LAK on r2SCAN geometries predicts that an O atom (of a hydroxyl; neighbours In at 2.15 Å (which has 5 O), In at 2.19 Å (6 O); H at 0.972 Å; 0.97 Å from the defect) at interstitial H (charge +1; as a hydroxyl; nearest metals Zn at 2.6 Å, In at 2.6 Å, In at 2.7 Å, Ga at 3.4 Å and Ga at 3.4 Å) in melt-quenched amorphous InGaZnO4 (quench rate 270 K/ps) (remark: such values missed their lab check; a learned potential made the glass) has a C_Q(¹⁷O) of -6.45 MHz and an asymmetry ηQ of the quadrupole coupling tensor of 0.35.